Simulation summary

| formula | space group | system | functional | remark | calculated band gap [eV] |
|---|---|---|---|---|---|
| orthorhombic YCrO₃ | No. 62 | uniaxial strain ∥ [100]: -0.8% | HSE06 | not the ground state | 4.08 |